Simulation summary

[DFT (r2SCAN)] orthorhombic Ba₂GeSiN₄ [Cmc2₁, No. 36], (010) slab (remark: on (010), with the saddle 0.07 eV below the gas): r2SCAN activation energy for H₂ dissociation from the gas phase = 0 eV
[DFT (r2SCAN)] cubic WLuC₂ [Fd3̄m, No. 227]: density ρ = 13.42 g/cm3, signed distance to the hull of all other phases (positive above) = 51 meV/atom, energy of cohesion = 7.25 eV/atom, total density of states (TDOS) at EF = 0.27 per eV per atom